crystal & symmetry & system & theory & net magnetic moment μ [μB per atom] \\
\hline
monoclinic CrCoCu$_{2}$O$_{4}$ & C2/m & -2.4% (001) biaxial strain & DFT-PBEsol & 0.00 \\